{"compound": "tetragonal V₅Ge₃", "space_group": "I4/mcm, #140", "system": "treated as non-magnetic", "method": "r2SCAN meta-GGA", "shear elastic modulus [GPa]": 111, "elastic modulus (E) [GPa]": 279}